amorphous Ga2O3, Ga atom (neighbours O at 1.85, 1.90, 1.93, 1.96 and 2.13 Å; nearest metal Ga at 2.78 Å; 4.44 Å from the defect) at an O vacancy (charge +1; the missing O was bonded to 2 Ga; nearest metals Ga at 1.8 Å, Ga at 1.9 Å, Ga at 2.6 Å, Ga at 3.6 Å and Ga at 3.6 Å)
functional: HSE06 on r2SCAN geometries
remark: not checked against measurements; a learned potential made the glass; the structure isn't a minimum in HSE06; this method's Ga and In couplings were 30 to 70% too small in two measured radicals; the isotropic part lacks core polarization; this form is never the stable one in HSE06
⁶⁹Ga Fermi-contact hyperfine constant: 39.9 MHz
smallest-magnitude principal value of the ⁶⁹Ga hyperfine tensor: 38.6 MHz
⁶⁹Ga hyperfine tensor eigenvalue of second-largest magnitude: 39.0 MHz
largest-magnitude principal value of the ⁶⁹Ga hyperfine tensor: 41.9 MHz

amorphous ternary oxide containing indium and gallium in a mole ratio of 1 to 5, Ga atom (neighbours O at 1.85, 1.88, 1.89 and 2.05 Å; nearest metal Ga at 2.71 Å; 1.48 Å from the defect) at an O vacancy (charge +1; the missing O was bonded to 3 Ga; nearest metals Ga at 1.5 Å, Ga at 1.9 Å, Ga at 2.1 Å, Ga at 3.2 Å and Ga at 3.5 Å)
functional: HSE06 on r2SCAN geometries
remark: not checked against measurements; a learned potential made the glass; this method's Ga and In couplings were 30 to 70% too small in two measured radicals; the isotropic part lacks core polarization; this form is never the stable one in HSE06
⁶⁹Ga Fermi-contact hyperfine constant: 364 MHz
smallest-magnitude principal value of the ⁶⁹Ga hyperfine tensor: 339 MHz
⁶⁹Ga hyperfine tensor eigenvalue of second-largest magnitude: 343 MHz
largest-magnitude principal value of the ⁶⁹Ga hyperfine tensor: 410 MHz

InGaZnO4 in the amorphous state, Ga atom (neighbours O at 1.80, 1.87, 1.87 and 1.90 Å; nearest metal In at 3.03 Å; 4.41 Å from the defect) at an O vacancy (charge +1; the missing O was bonded to 2 Ga and 1 Zn; nearest metals Ga at 1.1 Å, Zn at 2.1 Å, Ga at 2.8 Å, Ga at 3.0 Å and Ga at 3.2 Å)
functional: HSE06 on r2SCAN geometries
remark: not checked against measurements; a learned potential made the glass; this method's Ga and In couplings were 30 to 70% too small in two measured radicals; the isotropic part lacks core polarization; this form is never the stable one in HSE06
⁶⁹Ga Fermi-contact hyperfine constant: 55.4 MHz
smallest-magnitude principal value of the ⁶⁹Ga hyperfine tensor: 52.7 MHz
⁶⁹Ga hyperfine tensor eigenvalue of second-largest magnitude: 52.9 MHz
largest-magnitude principal value of the ⁶⁹Ga hyperfine tensor: 60.6 MHz